crystal  space group  system  functional  remark  result  experiment
Ag3CuI4  I-42m  neutral Cu vacancy, 32-atom cell, from the pure elements  DFT-PBEsol  -  formation energy 0.05 eV  -
Ru8Cr  I4/mmm, no. 139  -  AM05  -  density of states within about 0.4 eV of the Fermi level 1.151 states/eV per atom  -
AlWNb6  Pm-3, no. 200  Ga substituting for Al, 1 out of 4  DFT-PBEsol  -  density of states within about 0.4 eV of the Fermi level 0.818 states/eV per atom  -
Heusler ScCu2Ga  Fm-3m  (110) surface, 8.6 Å film  WC  -  calculated band gap 0.00 eV  -
Pt  P63/mmc  (0001) surface, 11.5 Å film  DFT-PBEsol  -  work function 5.91 eV  Pt (phase not stated): work function 5.7 eV (STM tip)
In4CuAg  Cccm, no. 66  neutral Cu self-interstitial, vs. pure elements, 36 atoms/cell  r2SCAN+SOC  doubtful: it includes the strain energy of another functional's geometry  formation energy 0.68 eV  -
Ni3Pd2Pt2Fe3  P4mm, no. 99  -  EAM (force field)  doubtful: it relaxed to a cell whose proportions differ from the given one's by over 8%  bulk modulus 178 GPa  -
Al3Zn2MgSb3Te3  Cm, no. 8  -  WC  -  electron effective mass 0.09 m_e  -